{"formula": "W2C", "sg": "P-31m", "case": "Au migration by the vacancy mechanism, on W's site, paired with a vacancy of W", "xc": "PBEsol on r²SCAN geometries", "remark": "not checked against measurements; activation energies built on it missed their lab check", "migration energy along [001] [eV]": 3.23, "upper bound on the migration barrier for three-dimensional diffusion [eV]": 3.36, "highest saddle-point energy for solute jumps, relative to the most stable solute–vacancy pair [eV]": 2.54}
{"formula": "NiSi2", "sg": "Fm-3m", "case": "Hf migration by the vacancy mechanism, on Ni's site, paired with a vacancy of Ni", "xc": "optB86b-vdW on r²SCAN geometries", "remark": "not checked against measurements; activation energies built on it missed their lab check", "migration barrier in all three dimensions [eV]": 2.87, "highest saddle-point energy for solute jumps, relative to the most stable solute–vacancy pair [eV]": 2.87}
{"formula": "zinc-blende ZnS", "case": "migration of the Be(Zn)–V(Zn) pair, path: the lowest for long-range travel, charge -2", "xc": "GGA-PBEsol", "remark": "not checked against measurements", "migration energy ΔE_m [eV]": 1.65, "ΔV_m (> 0 if the migration barrier rises under compression) [Å3]": 3.8, "minimum ∂E_m/∂ε_biax over orientations, (001) plane, tensile strain positive [meV/%]": -56, "dE_m/dε for in-plane biaxial strain, (001) plane (ε > 0 in tension, max. over orientations) [meV/%]": 31, "min. dE_m/dε over orientations (uniaxial stress ∥ [110], tensile ε > 0) [meV/%]": -41, "highest change in migration barrier per unit tensile strain over all orientations, uniaxial stress along [110] [meV/%]": 31}
{"formula": "NbC", "sg": "Fm-3m, #225", "case": "magnesium diffusing by the vacancy mechanism, substitutional on the Nb site, paired with V_Nb", "xc": "PBEsol on r²SCAN geometries", "remark": "not checked against measurements; the ideal crystal is unstable in this method; activation energies built on it missed their lab check", "migration barrier in all three dimensions [eV]": 5.25, "highest saddle-point energy for solute jumps, relative to the most stable solute–vacancy pair [eV]": 2.86}
{"formula": "Ni3Si", "sg": "Pm-3m, #221", "case": "molybdenum diffusing by the vacancy mechanism, substitutional on the Ni site, paired with V_Ni", "xc": "optB86b-vdW on r²SCAN geometries", "remark": "not checked against measurements; an upper bound; activation energies built on it missed their lab check", "migration barrier in all three dimensions [eV]": 0.97, "highest saddle-point energy for solute jumps, relative to the most stable solute–vacancy pair [eV]": 0.59}
{"formula": "diffusion of the interstitial F along the coincidence interface of Al-terminated θ-CuAl2(001) with O-terminated α-quartz SiO2(0001)", "case": "3:5 lattice match, 15° rotation, strains of 3.5% and -0.4% in SiO2", "xc": "RPBE", "remark": "the same calculation in r2SCAN missed its lab check; an idealized interface", "migration barrier along [010] [eV]": 1.72, "migration barrier along [-100] [eV]": 1.72, "minimum migration barrier over directions, relative to the bulk value [eV]": 1.45, "migration barrier in the easiest direction minus the bulk's, plus the segregation energy [eV]": -0.35}
{"formula": "diffusion of the substitutional Si–Rh-vacancy pair along the Σ3 (111)[1-10] STGB of CsCl-type RhAl", "xc": "r²SCAN", "remark": "not checked against measurements; a path might leave an antisite behind", "migration barrier along [1-10] [eV]": 2.12, "migration barrier along [11-2] [eV]": 2.12, "minimum migration barrier over directions, relative to the bulk value [eV]": -1.42, "migration barrier in the easiest direction minus the bulk's, plus the segregation energy [eV]": -4.40}
{"formula": "sinoite (Si2N2O)", "case": "boron diffusing interstitially, path: the lowest for long-range travel along one line, charge +3", "xc": "r²SCAN", "remark": "not checked against measurements", "migration energy ΔE_m [eV]": 1.57}
{"formula": "rock-salt MgO", "case": "zinc diffusing interstitially, path: the lowest for long-range travel, charge 0", "xc": "HSE", "remark": "not checked against measurements", "migration energy ΔE_m [eV]": 0.86, "ΔV_m (> 0 if the migration barrier rises under compression) [Å3]": 3.5, "minimum ∂E_m/∂ε_biax over orientations, (001) plane, tensile strain positive [meV/%]": -57, "dE_m/dε for in-plane biaxial strain, (001) plane (ε > 0 in tension, max. over orientations) [meV/%]": -33, "min. dE_m/dε over orientations (uniaxial stress ∥ [110], tensile ε > 0) [meV/%]": -102, "highest change in migration barrier per unit tensile strain over all orientations, uniaxial stress along [110] [meV/%]": 48}
{"formula": "diffusion of the pair of substitutional Nb and a vacancy on Al sites in bulk L12 Al3Sc", "xc": "RPBE", "remark": "not checked against measurements", "activation barrier for migration [eV]": 1.34}
{"formula": "TaC", "sg": "Fm-3m, #225", "case": "bismuth diffusing by the vacancy mechanism, substitutional on the Ta site, paired with V_Ta", "xc": "optB86b-vdW on r²SCAN geometries", "remark": "not checked against measurements; a saddle isn't fully relaxed; activation energies built on it missed their lab check", "migration barrier in all three dimensions [eV]": 5.01, "highest saddle-point energy for solute jumps, relative to the most stable solute–vacancy pair [eV]": 2.63}
{"formula": "Ni2Si", "sg": "Pnma, #62", "case": "molybdenum diffusing by the vacancy mechanism, at a Ni lattice site with a paired Ni vacancy, cell axes ordered b < a < c", "xc": "RPBE on r²SCAN geometries", "remark": "not checked against measurements; activation energies built on it missed their lab check", "migration energy along [010] [eV]": 1.64, "upper bound on the migration barrier for three-dimensional diffusion [eV]": 2.21, "highest saddle-point energy for solute jumps, relative to the most stable solute–vacancy pair [eV]": 1.47}
{"formula": "Nb4N3", "sg": "I4/mmm", "case": "Ag migration by the interstitial mechanism", "xc": "HSE06 on r²SCAN geometries", "remark": "not checked against measurements; a hybrid on so coarse a k-mesh is unreliable in a metal", "migration barrier within the (001) plane [eV]": 3.04}
{"formula": "quartz-type GeO2", "case": "titanium diffusing interstitially, path: the lowest for long-range travel along one line, charge +4", "xc": "GGA-PBEsol", "remark": "not checked against measurements", "migration energy ΔE_m [eV]": 1.13}
{"formula": "WC-type TaN", "case": "migration of the Au(Ta)–V(Ta) pair, path: the lowest for long-range travel within one plane", "xc": "RPBE", "remark": "not checked against measurements", "migration energy ΔE_m [eV]": 2.94}
{"formula": "diffusion of the substitutional Cu–Ru-vacancy pair along the Σ3 (112)[1-10] STGB of CsCl-type RuAl", "xc": "RPBE", "remark": "not checked against measurements; a path might leave an antisite behind", "migration barrier along [11-1] [eV]": 2.76, "minimum migration barrier over directions, relative to the bulk value [eV]": 0.08, "migration barrier in the easiest direction minus the bulk's, plus the segregation energy [eV]": -0.25}